Computed values

A Hf atom (bonded to 6 O at 1.96 to 2.44 Å; 4.1 Å into the amorphous HfO2 from the SiO2/HfO2 interface nearest the channel's lower face) in a stack of Si(001) channel with La-doped HfO$_{2}$/SiO$_{2}$ as gate dielectric was studied in PBEsol ΔSCF on HSE06 geometries (remark: atoms' shifts narrowly missed their lab check; one small model of the interface; a final state kept from drawing electrons into an empty level; the frozen core made Hf's shifts 21% too large in test molecules), where its Hf 4f binding energy shift relative to the average inside the amorphous HfO$_{2}$ equals 0.11 eV, its initial-state ΔBE(Hf 4f) vs. mean line in the a-HfO$_{2}$ interior equals 0.11 eV and its core-hole screening contribution to the Hf 4f shift with respect to the average line in the interior of the amorphous HfO$_{2}$ equals 0.00 eV. a vacant O site near the interface of (001)-oriented monoclinic HfO$_{2}$ on amorphous SiO$_{2}$ (6.0 Å into the amorphous SiO2 from interface 1, total charge 0, reaction: Si-Si + HCl → Si-Cl + H-Si) was studied in r²SCAN + transition-state theory with a kT/h prefactor (remark: one path at one site in one model; not checked against measurements), where its log10(k$_{rev}$/s⁻¹) with zero-point energy correction at 125 °C equals -10.1 and its log10(k$_{rev}$/s⁻¹) with zero-point energy correction at 400 °C equals -0.4. interstitial H near the interface of SiO2 on the polar faces of Al0.25Ga0.75N (0.0 Å into the amorphous SiO2 from interface 2, the N face, (000-1), of Al0.25Ga0.75N against SiO2, bonded to 1 O at charge +1, bonded to 1 N at charge -1) was studied in r2SCAN (remark: one site in one model; a metastable level in HSE06; the H stays a proton, with its electrons on the stack's own atoms; its depth differs with its charge; the same calculation in HSE06 missed its lab check), where its E$_{t}$ − E$_{v}$ (+1/0), Al$_{0.25}$Ga$_{0.75}$N equals 2.50 eV. Within DD-r²SCAN, In on Si's site next to Te on Si's site in diamond cubic Si (Fd-3m) (in its lowest form at each charge) is found to have a relaxation volume for q = +1, E$_{F}$ at the VBM of 24.0 Å^3, a trace of the relaxation volume tensor for q = +1, E$_{F}$ at the CBM of 21.3 Å^3, a slope of defect formation energy vs. (001) biaxial tensile strain, charge state +1, Fermi level at VBM of -188 meV/%, a dE_f/dε for uniaxial stress ∥ [110] (ε > 0 in tension, q = +1, E$_{F}$ = E$_{VBM}$, min. over orientations) of -95 meV/% and a strain coefficient of the formation energy (tension positive) for uniaxial loading along [110] with free lateral relaxation, most positive over orientations, charge +1, Fermi level at E$_{V}$ of -81 meV/%. Within PBEsol, Mn substituting for Si at the B20 CoSi(001)/Ti-terminated TiN(111) coincidence interface (Γ = 1/1.15 atoms/nm², 6:15 interface supercell, twisted by 0°, TiN lattice strained 1.5% and -2.4%) (remark: the same calculation in r2SCAN missed its lab check; an idealized interface, with no sites tried inside the TiN; the interface was relaxed in a higher electronic state; the conductor would break within itself first) is found to have a ΔW$_{sep}$ per solute atom (Rice-Wang), solute on the TiN fracture surface, negative for embrittlement of 2.64 eV. Within HISS + one-dimensional multiphonon theory with HSE06 coupling, the (H$_{i}$–Sc$_{Al}$) defect complex in AlN (M$_{tot}$ = 0 μ_B at q = +1, M$_{tot}$ = 1 μ_B at q = 0, metastable state at q = 0) (remark: one charge is never the lowest (negative U); the carrier changes its orbital on the way; from an extrapolated curve; such values missed their lab check badly, and real capture can be far faster) is found to have a direct non-radiative multiphonon capture cross-section for electrons at 300 K, defect initially in charge state +1 of 6.2e-14 cm². Within r2SCAN, Ti on Ga's site with added H near the interface of amorphous HfO2 on amorphous InGaZnO4 (2.9 Å into the amorphous InGaZnO4 from interface 1) (remark: one site in one model; shallow levels aren't counted) is found to have a lowest-formation-energy charge state across the whole amorphous InGaZnO$_{4}$ band gap of 2 e. An ordered monolayer of the amine C10H6F17N (R-NH2 → RNH2*, R = 1H,1H,2H,2H-perfluorodecyl) on bare WC(0001), ending in W (3.42 molecules per nm², 1 per cell) was studied in rev-vdW-DF2 (remark: not checked against measurements), where its average reaction energy per adsorbate (uncoated surface and gas as reference, negative = favourable) equals -1.97 eV, its reaction energy per unit area relative to the uncoated surface and gas-phase molecules (negative = favorable) equals -6.7 eV/nm² and its substrate work function before coating equals 5.16 eV. Al migration by the vacancy mechanism in TaN (P-62m) (on Ta's site, paired with a vacancy of Ta) was studied in RPBE on r²SCAN geometries (remark: not checked against measurements; activation energies built on it missed their lab check), where its E$_{m}$ in the (001) plane equals 3.49 eV, its E$_{m}$ (3D), upper bound equals 4.55 eV and its maximum saddle-point energy of the dopant-moving jumps, with the lowest dopant–vacancy pair as zero equals 0.39 eV. N migration (inward) at NiSi$_{2}$(111) (Si termination) (most weakly bound N adatom at a coverage of 5.9 atoms/nm² (3 per cell), the rest remaining adsorbed, from its most stable surface site to its most stable subsurface site within 2.58 Å of the surface) was studied in r²SCAN+rVV10 on rescaled rev-vdW-DF2 geometries (remark: not checked against measurements; the layer reconstructs the surface, and other reconstructions may be lower; a whole plane shifted sideways, so it may depend on the slab's size; the saddle leads to a state with a displaced host atom), where its overall energy barrier without zero-point correction equals 1.55 eV. Within HSE06-D3(BJ)//r²SCAN+rVV10 with a CCSD(T) cluster correction, the reaction O-MoCl4* + MeOH → O-MoCl3(OMe)* + HCl (co-reactant's ligand exchange; following O-H* + MoCl5 → O-MoCl4* + HCl; the grafted Mo is bonded to one O of the surface) on alpha-cristobalite SiO$_{2}$ (101) surface, single silanol coverage 4.9 /nm² (in-plane supercell area 1.63 nm²) (remark: r2SCAN+rVV10 missed its lab check on barriers; the path ends above the lowest product, and the step's own rise may be far lower; the saddle may be that of another motion) is found to have an effective energy barrier including the desorption step (largest climb from any state to any later state) of 1.20 eV. Within optB88-vdW//rev-vdW-DF2, Si$_{3}$H$_{8}$* → SiH$_{3}$SiHSiH$_{3}$* + H* on the Si-terminated tetragonal MoSi$_{2}$(112) surface with 1.8 C$_{6}$H$_{6}$/nm² preadsorbed (slab cell with a surface area of 1.65 nm²) (remark: the same calculation in rev-vdW-DF2 missed its lab check on clean surfaces' barriers; an adsorbed state may be short-lived) is found to have a reverse activation barrier from the separately adsorbed products of 1.47 eV. Within r²SCAN ΔSCF on r²SCAN+rVV10 geometries, a Ti atom (bonded to 4 O, and to N of the surface) of intact adsorbed Ti(OMe)4 on β-Si3N4(0001) with 6.0 NH2 and 6.0 NH per nm² (coverage 0.67 per nm²) (remark: not checked against measurements; less sure, as electrons probably drifted into a level that the hole pulls down; less sure for a transition metal in a compound) is found to have a core-level Ti 2p3/2 binding-energy shift (relative to Ti bonded to 4 O in gaseous Ti(OMe)4) of -1.31 eV and a final-state (screening) part of the Ti 2p3/2 shift (relative to Ti bonded to 4 O in gaseous Ti(OMe)4) of -1.08 eV. wurtzite GaN with Zn on 8.33% of the cation sites and Zr on 8.33% of the cation sites ((0001) film at +2% biaxial strain, one quasi-random Ga40Zn4Zr4N48 cell) was studied in r²SCAN+rVV10, where its theoretical density equals 5.892 g/cm^3, its effective polar phonon frequency (⊥ c) equals 508 1/cm and its effective frequency of polar phonons polarized along c equals 441 1/cm. the second activated complex formed as HF splits the scandium–nitrogen bond of Sc(OH)$_{2}$(H$_{2}$O)-NHSc(OH)$_{2}$(H$_{2}$O) (a cluster mimicking ScN) in aqueous solution (3 further explicit waters, etchant at 1 mol/L, a path on which the metal first binds the new group; at this point: Sc-N breaks and H transfer) was studied in B3LYP-D4/C-PCM, where its modulus of the imaginary frequency ω$_{i}$ equals 314 1/cm. Within ωB97M-V/SMD//B3LYP-D4 with no outer waters, the monocation [Sn(C$_{2}$H$_{7}$O$_{7}$P$_{2}$)(H$_{2}$O)$_{4}$]⁺ in water solution (roughly square pyramidal, singlet, ligand bound by 1 phosphoryl O, protonated at alcohol O and phosphoryl O ×3; ligand, in any protonation state: 1-hydroxyethane-1,1-diphosphonate) is found to have an IAO-derived charge on the tin atom of 1.19 e, a q(1-hydroxyethane-1,1-diphosphonate), IAO of -0.65 e, an average H2O ligand charge (IAO) of 0.11 e and a q$_{IAO}$(most positive H) of 0.447 e.